Computed values

HSE run on Ca2GaBi4 (space group I4/mmm, no. 139), neutral vacant Bi site (VBi), 28-atom simulation cell finished: electronic density of states near the Fermi level (within about 0.4 eV) = 0.329 states/eV per atom
PET-OMat-S (machine-learned potential) run on Cu2SnTe3 (space group Imm2, no. 44), (1 0 0) surface, film 4.3 angstroms in thickness finished: γ_surf = 0.3 J/m²
HSE run on TiV2C2 (space group Immm, no. 71) finished: electronic density of states near the Fermi level (within about 0.2 eV) = 0.284 states/eV per atom
r2SCAN+rVV10 run on Pt4S6SeTe (space group P3m1, no. 156), neutral vacant Pt site (VPt) (site 4 of 4), 36-atom simulation cell finished: electronic density of states near the Fermi level (within about 0.4 eV) = 0.289 states/eV per atom
HSE run on Na2BeGeSe4 (space group I-4, no. 82) finished: formation energy from the elements = -0.9 eV atom⁻¹
HSE run on ZrAuGa (space group P63mc, no. 186), (11-20) surface, film 4.4 angstroms in thickness (remark: doubtful) finished: electronic density of states near the Fermi level (within about 0.2 eV) = 0.608 states/eV per atom
HSE run on V4Cr5 (space group I4/mmm, no. 139), (1 0 0) surface, film 8.6 angstroms in thickness finished: electronic density of states near the Fermi level (within about 0.2 eV) = 0.671 states/eV per atom
r²SCAN run on LuH3 (space group P-3c1), Ca substituting for Lu, 1 in 6 finished: a-axis lattice constant = 6.148 Å, lattice constant c = 6.456 Å, average distance from the impurity site to the 11 nearest atoms = 2.303 Å, volumetric strain based on volume per atom = 2.693 %